DFT results

We ran HSE06 ΔSCF on r2SCAN+rVV10 geometries on a Cl atom (in Cl3Si; bonded to Si; one of 3 alike) of the adsorbed product of the step O-SiMe3* + SiCl4 → O-SiCl3* + SiMe3Cl (earlier: SiMe3(NMe2) binds at O-H and loses NMe2 as HNMe2) on α-cristobalite SiO2(101) with 4.9 single silanols per nm² (coverage 0.61 per nm²) (remark: its lab check passed, but had no case like this; the product may have lower forms) and found that its Cl 2p3/2 XPS peak position on a binding-energy scale zeroed at the adsorbate-free surface's vacuum level and calibrated with one measured line is 206.25 eV. We ran PBEsol ΔSCF on r2SCAN+rVV10 geometries on a Cl atom (bonded to Al, and to Si of the surface) of intact adsorbed AlMe2Cl on bare Si(100), with buckled dimers (p(2×2)) (coverage 0.85 per nm²) (remark: its lab check passed, but had no case like this; partly dissociated, with a bond stretched by over 18%; at best metastable, as a reacted form is lower) and found that its Cl 2p3/2 XPS peak position on a binding-energy scale zeroed at the adsorbate-free surface's vacuum level and calibrated with one measured line is 204.52 eV.